Computed values

According to DD-r²SCAN, a complex of Sn incorporated on the Hf sublattice and Y incorporated on the Hf sublattice (SnHf–YHf) in m-HfO2 (energetically preferred configuration in each charge state) (remark: not checked against measurements) has a charge-state transition level (-/0) referenced to the VBM of 1.09 eV, a pressure coefficient of the (0/-1) charge transition level with respect to the valence band edge of -4 meV/GPa and a linear pressure coefficient of E_CBM − ε(0/-1) of 12 meV/GPa.

At the HSE06 level, a complex of Al incorporated on the Si sublattice and Hf incorporated on the Si sublattice (AlSi–HfSi) in alpha-quartz SiO2 (charge 0, spin 1/2, about C1 symmetry, nucleus: Si with 4 O at 1.60 to 1.62 Å, 4.75 Å from the atom with the most spin) (remark: HSE06, which gave the structure, may spread the hole too far; the isotropic part lacks core polarization) shows a smallest-magnitude principal value of the ²⁹Si hyperfine tensor of 0.35 MHz, a ²⁹Si principal hyperfine coupling constant (intermediate in magnitude) of 0.71 MHz and a ²⁹Si HF tensor principal value A_ii (largest in magnitude) of 0.75 MHz.

At the HSE06 level, B incorporated on the Al sublattice (BAl) in wurtzite AlN (remark: the host's gap may be too narrow) shows a charge-state transition level (0/+) referenced to the VBM of 0.54 eV and a charge-state transition level (0/+) under the CBM of 5.06 eV.

According to rev-vdW-DF2, NH2 adsorbed on Ru(0001) already carrying 5.9 CH3 adsorbates per square nanometre (A = 1.02 nm²) (remark: this method missed its lab check on clean surfaces) has a formation energy relative to NH3(g) and H2(g) of -0.49 eV and an adsorption energy relative to that on the clean surface (positive = destabilized) of 0.26 eV.

According to BEEF-vdW on rev-vdW-DF2 geometries, an ordered monolayer of the carboxylic acid C11H5F17O2 (R-COOH → RCOO* + H*, R = 1H,1H,2H,2H-perfluorodecyl, H* on a surface anion) on bare α-Al2O3(1-102) slab (3.08 × 10¹⁴ molecules/cm², 3 per cell) (remark: this kind of calculation missed its lab check; such changes were mostly too negative) has a WF shift vs. uncoated substrate (flat-band vacuum-level step) of 0.01 eV.

According to r²SCAN on r²SCAN+rVV10 geometries, a freestanding ZrO2 membrane with (011) faces and 8 cation layers, derived from the polar oIII polymorph (Pca2_1) (c is the polar axis, positive surface N-doped and negative surface F-doped, each on 1 of its O sites per 38 Å² cell) (remark: not checked against measurements) has a ΔE_vac (P+ surface minus P− surface) of -0.21 eV.